DFT results

orthorhombic BaSrCuGe2Si [Fmmm] | r²SCAN | field gradient Vzz (Ba): 5.34 ×10²¹ V/m² | field gradient's asymmetry (Ba): 0.80 | quadrupole coupling size (Ba): 30.5 MHz | highest NQR line (Ba): 16.8 MHz | field gradient Vzz (Sr): -0.84 ×10²¹ V/m² | field gradient's asymmetry (Sr): 0.77
Hf3IrN [Cmcm] | r²SCAN | reflectance (450 nm): 43 % | reflectance (550 nm): 49 % | reflectance (633 nm): 52 % | reflectance (650 nm): 54 %
monoclinic La2SiO4(CN2) [P21/c] | r²SCAN | elastic constant (C44): 31.9 GPa | elastic constant (C55): 37.3 GPa | elastic constant (C66): 40.5 GPa | elastic constant (C15): 1.1 GPa | elastic constant (C25): -4.3 GPa | elastic constant (C35): -18.5 GPa
Zr2RhPd5 [Pbam] | r²SCAN | interband ε2 (0.5 eV): 8.4 | interband ε2 (0.75 eV): 6.5 | interband ε2 (1 eV): 4.2 | interband ε2 (1.25 eV): 5.5 | interband ε2 (1.5 eV): 15 | interband ε2 (2 eV): 41
monoclinic CdZnSe2 [Cm] | r2SCAN+rVV10 | electron mass (at 36° from c): 0.12 m_e | electron mass (along b): 0.12 m_e | electron mass (at 36° from the normal to the bc plane): 0.12 m_e
cubic MgHfPdCu [F-43m] | r²SCAN | shear modulus: 46.8 GPa | Young's modulus: 125 GPa | Poisson ratio: 0.34 | density: 9.43 g/cm³ | hydrostatic bulk modulus: 127 GPa | universal anisotropy index: 0.52
spinel CoCr2O4 [Fd-3m] | HSE06 | sizes of the largest moments within atomic spheres (Co): 2.50 μB | sizes of the largest moments within atomic spheres (Cr): 2.47 μB
triclinic BaCr2(SeO3)4 [P-1] | r2SCAN+U shifted to the HSE06 gap | onset of direct absorption at 1 per μm: 4.79 eV | theoretical onset above band gap: 0.28 eV | onset of direct absorption at 10 per μm: 5.52 eV | direct absorption at 589 nm: 0.00 per μm | efficiency of an ideal solar cell 0.5 μm thick by direct absorption: 0.0 %
tetragonal YTiMnGe2 [I-4m2] | r²SCAN | field gradient Vzz (Y): -3.34 ×10²¹ V/m² | field gradient's asymmetry (Y): 0.00 | field gradient Vzz (Ti): 0.78 ×10²¹ V/m² | field gradient's asymmetry (Ti): 0.00 | quadrupole coupling size (Ti): 4.67 MHz | highest NQR line (Ti): 1.00 MHz
tetragonal Eu2PtN2 [I4/mmm] | r²SCAN | states at Fermi level with spin-orbit coupling: 0.93 per eV per atom
monoclinic Ca3P14 [P21/c] | r²SCAN | elastic constant (C46): 7.9 GPa
V6AuSn [Pm-3] | r²SCAN | reflectance (450 nm): 56 % | reflectance (550 nm): 58 % | reflectance (633 nm): 56 % | reflectance (650 nm): 56 %